wurtzite gallium mononitride (P63mc, #186), scandium–vacancy complex (Sc_Ga–V_Ga), net spin 3 μB at charge 0 and 2 μB at charge -1 by r2SCAN + one-dimensional multiphonon theory with HSE06 coupling (remark: the spin is unsure; from an extrapolated curve; such values missed their lab check badly, and real capture can be far faster) → electron capture cross section by direct multiphonon emission at room temperature for the defect in charge state 0 5.4e-24 cm²
monoclinic hafnium(IV) oxide (P21/c, #14), iridium interstitial, net spin 1 μB at charge 0 and 0 μB at charge -1, in a metastable form at charge -1 by DD-r2SCAN + one-dimensional multiphonon theory with HSE06 coupling (remark: one charge is never the lowest (negative U); from an extrapolated curve; near or past the s-wave limit, so it only shows fast capture; such values missed their lab check badly, and real capture can be far faster) → electron capture cross section by direct multiphonon emission at room temperature for the defect in charge state 0 1.3e-14 cm²